Simulation summary

## initially bare MgO(100), after adsorbing 2.8 HBr per nm², 1.41 nm² cell
r²SCAN+rVV10 results
remark: a rebuilt layer, which a real surface needn't reach; from a provisional projection
mean Br-Mg bond order (ICOBI) for added Br bonded to 2 Mg: 0.20